Simulation summary

| compound | symmetry | case | experimental value | method | remark | result |
|---|---|---|---|---|---|---|
| Pb$_{6}$SeTe$_{5}$ | C2/m, #12 | - | - | DFT (PBE) | doubtful | orientationally averaged effective hole mass (harmonic average) 0.127 m_e |
| InBAl$_{2}$As$_{4}$ | Pm, #6 | - | - | DFT-LDA | doubtful | orientationally averaged effective hole mass (harmonic average) 0.161 m_e |
| potassium scandium titanium oxide (KScTi$_{2}$O$_{6}$) | Amm2, #38 | - | - | LAK | - | orientationally averaged effective hole mass (harmonic average) 1.697 m_e |
| SnZrGe2O8 | Pmm2 | - | - | DFT-LDA | - | orientationally averaged effective hole mass (harmonic average) 1.731 m_e |
| scandium aluminate | C2/c, #15 | under 4 GPa pressure | - | DFT (r2SCAN) | - | orientationally averaged effective hole mass (harmonic average) 0.939 m_e |
| InScO3 | P3m1 | +2.4% biaxial strain in the (11-20) plane | - | DFT-LDA | doubtful | orientationally averaged effective hole mass (harmonic average) 1.229 m_e |
| protactinium oxytribromide | C2/m, #12 | [100]–[010] shear strain: +3.6% | - | DFT-LDA | doubtful | orientationally averaged effective hole mass (harmonic average) 2.013 m_e |
| titanium dioxide | P6$_{2}$22, #180 | ε$_{biax}$ = +2% in the (10$\bar{1}$0) plane | unstrained TiO2 (anatase, I41/amd): hole mass = 0.8 m_e | GFN1-xTB (tight binding) | - | orientationally averaged effective hole mass (harmonic average) 2.793 m_e; E$_{strained}$ − E$_{unstrained}$ 3.469 meV/atom; mean in-plane stress σ$_{∥}$ (positive = tensile) 1.633 GPa |
| Mo2SeTe3 | P-6m2 | P3m1 order with 15% unlike pairs | - | DFT-LDA | doubtful | orientationally averaged effective hole mass (harmonic average) 0.961 m_e |
| ZnCaNI | R3m, #160 | - | - | DFT (r2SCAN) | doubtful | orientationally averaged effective hole mass (harmonic average) 0.448 m_e |
| scandium indium nitride (Sc$_{5}$InN$_{6}$) | Cmmm, #65 | +1.5% biaxial strain in (100), no Poisson relaxation | - | DFT (PBE) | - | orientationally averaged effective hole mass (harmonic average) 0.347 m_e; E$_{strained}$ − E$_{unstrained}$ 6.915 meV/atom; mean in-plane stress σ$_{∥}$ (positive = tensile) 6.255 GPa |
| potassium yttrium sulfide (KYS$_{2}$) | R$\bar{3}$m, #166 | +0.5% strain applied along the [11$\bar{2}$0] axis | - | DFT (r2SCAN) | - | orientationally averaged effective hole mass (harmonic average) 0.603 m_e; E$_{strained}$ − E$_{unstrained}$ 0.147 meV/atom; longitudinal stress in uniaxial tension (+) or compression (−) 0.412 GPa |
| silica | Cc, #9 | - | - | DFT (r2SCAN) | doubtful | orientationally averaged effective hole mass (harmonic average) 2.336 m_e |
| Ba2TiPbO6 | Amm2 | +3% biaxial strain in the (001) plane, other dimensions held | - | DFT (r2SCAN) | doubtful | orientationally averaged effective hole mass (harmonic average) 1.360 m_e; E$_{strained}$ − E$_{unstrained}$ 23.10 meV/atom |
| ordered SnSe$_{1.25}$S$_{0.75}$ | Cm, #8 | ε$_{biax}$ = +2% in the (010) plane | - | DFT (r2SCAN) | doubtful | orientationally averaged effective hole mass (harmonic average) 0.671 m_e |
| lithium hexafluoroantimonate | R$\bar{3}$, #148 | - | - | DFT (r2SCAN) | doubtful | orientationally averaged effective hole mass (harmonic average) 6.343 m_e |
| BaB$_{2}$ZrO$_{6}$ | R$\bar{3}$, #148 | ε$_{biax}$ = -3% in the (0001) plane | - | DFT (PBEsol) | doubtful | orientationally averaged effective hole mass (harmonic average) 2.533 m_e |
| Ag₂H₆SeSO₁₀ | P1, no. 1 | - | - | rev-vdW-DF2 | doubtful | orientationally averaged effective hole mass (harmonic average) 3.881 m_e |
| ordered AlP$_{0.875}$As$_{0.125}$ | Cm, #8 | ε$_{biax}$ = +1% in the (010) plane | - | DFT (PBEsol) | doubtful | orientationally averaged effective hole mass (harmonic average) 0.377 m_e |
| sodium platinum oxide (Na$_{2}$PtO$_{3}$) | Fddd, #70 | ε$_{biax}$ = -1% in the (001) plane | - | WC | - | orientationally averaged effective hole mass (harmonic average) 1.913 m_e |
| AlBN$_{2}$ | P$\bar{4}$m2, #115 | ε$_{biax}$ = +1% in the (110) plane | - | DFT (PBE) | - | orientationally averaged effective hole mass (harmonic average) 0.690 m_e; E$_{strained}$ − E$_{unstrained}$ 2.240 meV/atom; mean in-plane stress σ$_{∥}$ (positive = tensile) 4.442 GPa |
| TaSbMo$_{2}$O$_{11}$ | R3m, #160 | - | - | PBE+D3(BJ) | - | orientationally averaged effective hole mass (harmonic average) 2.485 m_e |
| Mo2SeS3 | P3m1 | +1.6% biaxial strain in the (0001) plane | - | GLLB-SC | - | orientationally averaged effective hole mass (harmonic average) 0.824 m_e |
| Pb2ZrHfO6 | Cm | on the lattice of Pb2ZrTiO6 | - | mBJ | - | orientationally averaged effective hole mass (harmonic average) 0.649 m_e |